With AM05+SOC, we obtain for ScHfIr2 [Fm-3m] an atomic volume of 17 Å³/atom.

With r2SCAN meta-GGA, we obtain for ZrNi3B [Pm-3m] an atomic volume of 12 Å³/atom.